Formula  Space group  System  Theory  Remark  Result
wurtzite GaN  P63mc  Co on Ga's site, charge 0, spin 2, about Cs symmetry, nucleus: N with 1 Co at 1.94 Å and 3 Ga at 1.94 to 1.96 Å, 1.94 Å from the atom with the most spin  r2SCAN on HSE06 geometries  -  e²Qq/h (¹⁴N) -0.44 MHz; net spin within the atom's Voronoi cell 0.217 electrons
tetragonal LaNi2Ge2  I4/mmm, #139  geometry optimized at the r²SCAN level  r2SCAN + SOC  -  ⟨vF⟩ 4.84 ×10⁵ m/s
diamond cubic Si  Fd-3m  Sb on Si's site next to a vacancy of Si, charge 0, spin 1/2, about Cs symmetry, nucleus: Si with 4 Si at 2.35 to 2.36 Å, 3.83 Å from the atom with the most spin, mean of 2 alike  DD-PBE0 on HSE06 geometries  the ground state is unsure; the isotropic part lacks core polarization  ²⁹Si a_iso -24.2 MHz; anisotropic ²⁹Si hyperfine constant b (A∥ = a + 2b) -4.56 MHz
gaseous CHFClBr  -  name: bromochlorofluoromethane  r2SCAN-D4//ωB97X-D3(BJ)  not checked against measurements; not a one-electron transition, so may not be a spectrum's first strong band  anion vertical detachment energy (anion consists of loosely bound fragments) 3.50 eV
gas-phase oxidative addition Ru(C2H5)Cp(CO) + SiH2Cl2 → RuH(SiHCl2)(C2H5)Cp(CO)  -  -  ωB97M-V//ωB97X-D3(BJ)  this method missed its lab check on transition metals' reaction enthalpies; the bond is only partly broken in the product  ΔH_rxn at 298 K -116.8 kJ/mol; free enthalpy of reaction ΔrG at 100 °C and 1 bar -48.5 kJ/mol; free enthalpy of reaction ΔrG at 200 °C and 1 bar -29.4 kJ/mol; free enthalpy of reaction ΔrG at 300 °C and 1 bar -10.4 kJ/mol; free enthalpy of reaction ΔrG at 400 °C and 1 bar 8.5 kJ/mol
a-InGaZnO4  -  Zn atom (bonded to 4 O; 2.84 Å from the defect) at interstitial H (charge -1; as H on metal; nearest metals Zn at 1.7 Å, Zn at 1.7 Å, Zn at 2.6 Å, Zn at 2.8 Å and Zn at 3.3 Å)  HSE06 on r2SCAN geometries  such values missed their lab check; a learned potential made the glass; usually not the lowest form at this charge; includes a lasting rearrangement of the glass  ⁶⁷Zn NQCC (C_Q) 24.4 MHz
amorphous Ta2O5 with 4.7 OH per 100 Å² of surface  -  MoO2Cl2 adsorbed on a full inhibitor layer of ethanol (bound by EtOH + OH* → C2H5O* + H2O; 4.7 per nm²), 1.27 nm² surface unit cell  transition-state theory on rev-vdW-DF2//r2SCAN+rVV10  not checked against measurements; one patch of a glass that a learned potential made; the slab has a lower form; with estimated vibrations  log10 of the rate constant for non-dissociative desorption in s⁻¹ at 250 °C 12.6
Ru(CO)3 + H⁻ channel of DEA to gaseous RuH(CO)3  -  -  CCSD(T)//ωB97X-D3(BJ)  not checked against measurements  0 K thermochemical limit for the reaction 1.82 eV
C  Fd-3m  O on C's site, charge +2, no free-carrier scattering  PBEsol (partly with r2SCAN force constants) + T-matrix and Boltzmann transport  the same calculation in r2SCAN missed its lab check on dopants that give free carriers; from a small supercell, whose images affect the defect strongly  lattice thermal conductivity at room temperature for a defect concentration of 1 × 10¹⁷ cm⁻³ 2300 W/(m K); lattice thermal conductivity at room temperature for a defect concentration of 1 × 10¹⁸ cm⁻³ 2210 W/(m K); κL at room temperature with 1 × 10¹⁹ defects/cm³ 1730 W/(m K); lattice heat conductivity for 1 × 10²⁰ defects per cubic centimetre at room temperature 788 W/(m K); κ_lat(300 K) at a defect concentration of 1×10²¹ cm⁻³ 288 W/(m K)
EtSH adsorbed on hydroxylated hexagonal La2O3(0001), with 10.0 OH per nm²  -  not dissociated, surface concentration 0.83E14 cm-2  RPBE-D3//r2SCAN+rVV10  not checked against measurements; one of several forms of this termination; the surface is metastable, as it has a lower form; at best metastable, as a reacted form is lower in r2SCAN+rVV10  adsorption energy, defined as E(adsorbate/surface) − E(surface) − E(free adsorbate) -0.54 eV
tetragonal WSi2  I4/mmm, #139  C11b phase, under uniaxial tensile stress along [100]  r²SCAN  past the first instability in r2SCAN  transverse strain ε⊥ orthogonal to [010] and the load under an applied tensile strain of 15% -1.5 %; transverse strain ε⊥ orthogonal to [010] and the load under an applied tensile strain of 15.7% -1.6 %; transverse strain ε⊥ orthogonal to [010] and the load under an applied tensile strain of 16.2% -1.6 %; transverse strain ε⊥ orthogonal to [010] and the load under an applied tensile strain of 16.9% -1.6 %; transverse strain ε⊥ orthogonal to [010] and the load under an applied tensile strain of 17.5% -1.6 %
missing O atom near the interface of amorphous HfO2 with amorphous InGaZnO4  -  0.5 Å into the amorphous InGaZnO4 from interface 2, total charge 0, reaction: the O vacancy + H2 → 2 H on its cations  r²SCAN  one path at one site in one model; the H2 is bound to the site; not checked against measurements  Ea,rev 0.63 eV
ferroelectric LiNbO3  R3c, #161  C_Nb  DD-RSH-CAM  this method missed its lab check  (3+/2+) charge transition level above the VBM 2.40 eV; (3+/2+) charge transition level below the CBM 3.89 eV; (2+/1-) charge transition level above the VBM 2.41 eV; (2+/1-) charge transition level below the CBM 3.89 eV
missing O atom near the interface of amorphous Al2O3 with amorphous InGaZnO4  -  1.2 Å into the amorphous Al2O3 from interface 1, total charge +2, reaction: H in the O vacancy + H on a nearby anion → the vacancy + H2  HISS + transition-state theory with a kT/h prefactor  one path at one site in one model; may include a change elsewhere in the stack; not checked against measurements  log10 of the ZPE-corrected forward rate constant in s⁻¹ at 125 °C -2.0; log10 of the ZPE-corrected forward rate constant in s⁻¹ at 400 °C 4.3; log10(k_rev/s⁻¹) with zero-point energy correction at 125 °C 11.0; log10(k_rev/s⁻¹) with zero-point energy correction at 400 °C 12.0
gaseous Mo(NH2)4  -  name: tetraamidomolybdenum  ωB97M-V without VV10//ωB97X-D3(BJ)  not checked against measurements  α_iso (static, electronic) 12.8 Å3
amorphous In-Ga-Zn oxide (In:Ga:Zn = 2:2:1)  -  O atom (bonded to 1 In, 1 Ga and 1 Zn at 1.84 to 2.05 Å) (the higher in coupling of 2 such), defect-free, quenched sample 6  r²SCAN  such values missed their lab check; a learned potential made the glass  ¹⁷O NMR quadrupolar coupling parameter C_Q 5.44 MHz; asymmetry parameter of the nuclear quadrupole interaction 0.54